Calculated properties

Interstitial Ru in ceria (CeO2) [Fm-3m] was studied in DFT (r2SCAN), where its r_min(Ru–O), charge state q = +4 equals 2.14 Å, its r_min(Ru–O), charge state q = +3 equals 2.12 Å and its r_min(Ru–O), charge state q = +2 equals 2.11 Å. Substitutional In solute on the Ir site at a coherent (111) twin boundary in cubic Ir (iridium) [Fm-3m, no. 225] was studied in PBEsol on r2SCAN geometries (remark: not checked against measurements), where its ΔE_seg (site adjacent to the fault plane, nearest position, negative = segregation favored) equals -0.138 eV. A B atom (in BCl; bonded to Cl, and to 2 O of the surface) of the adsorbed product of the step O-H* + O-BCl2* → (O)2BCl* + HCl (earlier: BCl3 binds at O-H and loses Cl as HCl) on amorphous SiO2 surface with OH at an areal density of 4.1 nm⁻² (surface coverage 0.69 nm⁻²) was studied in HSE06 ΔSCF on r2SCAN+rVV10 geometries (remark: its lab check passed, but had no case like this; one small patch, and a learned potential made the glass; the surface is metastable, as it has a lower form; the product may have lower forms), where its B 1s core-electron binding energy (CEBE) from the adsorbate-free substrate's vacuum level on a scale anchored to one measured line equals 199.11 eV. the gas-phase dissociative electron attachment e⁻ + MoCp(allyl) → Mo(allyl)⁻ + Cp was studied in ωB97M-V//ωB97X-D3(BJ) (remark: not checked against measurements; a ground state's spin is unsure), where its thermochemical threshold E_th(0 K) equals 3.80 eV. Within ωB97M-V//r2SCAN+rVV10, AlCl3 adsorbed on hydroxylated m-HfO2(-111), 2.3 terminal + 2.3 bridging OH nm⁻² (molecular adsorption, coverage 0.76 nm⁻²) (remark: not checked against measurements; counts from the monomer, though the vapour can be largely dimers) is found to have an E_slab+ads − E_slab − E_ads,free of -3.44 eV. A Ti atom (bonded to 1 O at 1.85 Å and 5 N at 2.12 to 2.25 Å; in the electrode's outer plane against the amorphous SiO2) in a stack of amorphous HfO2 and amorphous SiO2 between TiN(001) electrodes with 1.7 more O per nm² was studied in LAK ΔSCF on r2SCAN geometries (remark: atoms' shifts narrowly missed their lab check; one small model of the interface), where its Ti 2p3/2 XPS peak position in binding energy (E_F = 0, calibrated to one measured peak) equals 455.92 eV and its Ti 2p BE shift vs. the electrode-interior average equals 0.92 eV. gaseous HfF3Cl⁺ (doublet, cation of: chlorotrifluorohafnium) was studied in ωB97X-D3(BJ), where its r(Hf-F) (center to ligand) equals 1.864 Å, its Hf–Cl interatomic distance equals 2.641 Å, its smallest ∠(Cl–Hf–F) equals 99 deg, its maximum bond angle θ(Cl-Hf-F) equals 108 deg, its minimum bond angle θ(F–Hf–F) equals 113 deg and its max. bond angle F-Hf-F equals 114 deg. Within r2SCAN+rVV10, Si(100)-(2×1) with mixed OH/H termination (one OH and one H on every dimer, all OH on a common side of the row) in which 1.7 OH/nm² have been swapped for Cl (cell area 1.18 nm²) (remark: this method missed its lab check on level shifts) is found to have a change in the vacuum level from the unmodified surface, with potentials aligned deep in the slab of 0.62 eV. hexagonal Cu1 Sc1 Si1 [P-62m, no. 189] (r2SCAN-optimized geometry) was studied in LAK + Boltzmann transport with a constant mean free path (remark: the same calculation in r2SCAN missed its lab check; so anisotropic that a polycrystal's value can lie far from the mean), where its ordinary Hall coefficient R_0 at 295 K in a weak field parallel to a (negative for electron-like carriers) equals -10.4 ×10⁻¹⁰ m³/C, its initial slope dρ_H/dB of the ordinary Hall resistivity at 295 K for B ∥ c (negative if electron-like) equals 20.9 ×10⁻¹⁰ m³/C and its ordinary R_H at 295 K (low-field limit, directional average, negative if electron-like) equals 0.007 ×10⁻¹⁰ m³/C. Within r2SCAN with semicore states, a Ga atom (bonded to 5 O at 1.86 to 2.00 Å) in amorphous In-Ga mixed oxide with a molar In-to-Ga ratio of 2:1 (defect-free, melt-quenched sample 2) (remark: such values missed their lab check; a learned potential made the glass) is found to have a C_Q (e²qQ/h) of ⁷¹Ga of 10.0 MHz. wurtzite GaN co-doped with Mg (8.33% of cation sites) and Hf (8.33% of cation sites) ((0001) film, in-plane biaxial strain +2%, a single quasi-random Ga40Mg4Hf4N48 configuration) was studied in DFT (LDA) (remark: not checked against measurements), where its a lattice parameter equals 3.267 Å and its c-axis lattice parameter equals 5.083 Å. Zn-precovered Mo(110) (14.3 Zn per nm²) with adsorbed MoCl4 (A = 1.12 nm²) was studied in rev-vdW-DF2 (remark: this method missed its lab check on clean surfaces; an adsorbed state may be short-lived; it may split as it lands), where its change in adsorption energy relative to the clean surface (positive = weaker binding) equals 3.64 eV. the gas-phase ligand exchange Mo(CH2CHCH2)Cp(CO)2 + Si2H6 → MoHCp(CO)2 + CH2CHCH2SiH2SiH3 was studied in transition-state theory with Eckart tunneling on PW6B95-D3(BJ)//ωB97X-D3(BJ) (remark: not checked against measurements), where its log10 of the high-pressure-limit rate constant (cm³ molecule⁻¹ s⁻¹) at 100 °C equals -36.7, its log10 of the high-pressure-limit rate constant (cm³ molecule⁻¹ s⁻¹) at 200 °C equals -32.1, its log10 of the high-pressure-limit rate constant (cm³ molecule⁻¹ s⁻¹) at 300 °C equals -29.1 and its log10 of the high-pressure-limit rate constant (cm³ molecule⁻¹ s⁻¹) at 400 °C equals -27.0. the gas-phase abstraction pathway from BBr3 + SiH3 to BBr2 + SiH3Br was studied in PBE0-D3(BJ)//ωB97X-D3(BJ) (remark: the same calculation in ωB97M-V missed its lab check on activation energies; the saddle lies below the separated products), where its activation enthalpy ΔH‡ at 298 K for the doublet pathway from isolated reactants equals 14.7 kJ/mol. the fragmentation pathway [TiOBr]⁺ → TiO + [Br]⁺ (gas phase) was studied in ωB97M-V//ωB97X-D3(BJ) (remark: not checked against measurements; unsure, as CCSD(T) disagrees), where its energy of dissociation at 0 K equals 7.56 eV. Within B2GP-PLYP-D3(BJ)//ωB97X-D3(BJ), the gas-phase dissociative electron attachment e⁻ + BEt2Cl → BEt2 + Cl⁻ (remark: not checked against measurements) is found to have a thermochemical threshold E_th(0 K) of 1.79 eV. A Ga atom (bonded to 5 O; 3.84 Å from the defect) at an O vacancy holding one H (charge +1; as H on metal; the missing O was bonded to 1 In, 1 Ga and 2 Zn; nearest metals Zn at 1.8 Å, In at 2.2 Å, Zn at 2.3 Å, Zn at 3.0 Å and Ga at 3.1 Å) in a-InGaZnO4 (cooling rate 3 K/ps) was studied in LAK on r2SCAN geometries (remark: such values missed their lab check; a learned potential made the glass), where its C_Q (e²qQ/h) of ⁷¹Ga equals -11.0 MHz. Interstitial Mg diffusion in zinc blende gallium monoarsenide (path: the lowest for long-range travel, charge +2) was studied in hybrid DFT (HSE06) (remark: a rival form or path lies close; the same calculation in r2SCAN missed its lab check), where its pressure derivative of the migration barrier, dE_m/dP equals 3.4 Å³, its slope of migration energy vs. tensile biaxial strain in the (001) plane equals -18 meV/%, its minimum strain derivative of the migration barrier over orientations, uniaxial stress along [110] (tensile strain positive) equals -25 meV/% and its maximum strain derivative of the migration barrier over orientations, uniaxial stress along [110] (tensile strain positive) equals 8 meV/%. the Si–Kr pair (neutral atoms, isolated) (lowest-energy state found, zero impact parameter, as a function of c.m. collision energy) was studied in scalar-relativistic Hartree-Fock (remark: not checked against measurements), where its minimum interatomic separation R_min in a collision at 1000 eV equals 0.509 Å and its minimum interatomic separation R_min in a collision at 3000 eV equals 0.332 Å. Within optB88-vdW//rev-vdW-DF2, the surface reaction SiCl3N(CH3)2* → SiCl2N(CH3)2* + Cl* on the Ni-terminated δ-Ni2Si(100) surface (axes b < a < c) (remark: not checked against measurements) is found to have a reaction energy with each species adsorbed separately of -0.94 eV. Within rev-vdW-DF2, a pseudomorphic Nb film on monolayer MoS2 (remark: the same calculation in r2SCAN+rVV10 missed its lab check on wetting) is found to have an energy change per atom on transferring metal from its unstrained bulk to monolayer 1 (negative when it wets) of 1.60 eV, a layer 2 addition energy per atom, relative to the equilibrium bulk metal of -0.06 eV, a layer 3 addition energy per atom, relative to the equilibrium bulk metal of 0.03 eV and a change in surface energy on adding the first monolayer, relative to the bulk metal of 2.95 J/m^2. Within PBE0-D3(BJ)//ωB97X-D3(BJ), the gas-phase dissociative ionization e⁻ + ZnEt(OEt) → ZnEt + OEt⁺ (rearranged) + 2 e⁻ (remark: not checked against measurements) is found to have a thermochemical threshold E_th(0 K) of 9.84 eV. Within r2SCAN+rVV10 with spin–orbit coupling, the Cl-on-N defect in suspended monolayer β-ZrNCl (remark: depends on the cell's size; a carrier spreads over the cell; the same atoms are lower as another defect; such values missed their lab check) is found to have a trap level E_t − E_v (+1/0) of 1.75 eV, a trap depth E_c − E_t (+1/0) of 0.44 eV and a (+1/0) transition level referenced to vacuum of -5.19 eV. Within ωB97M-V//ωB97X-D3(BJ), the gas-phase dissociation Zr(SiMe3)Cl3⁺ → ZrCl3⁺ + SiMe3 (remark: not checked against measurements) is found to have an energy of dissociation at 0 K of 2.42 eV.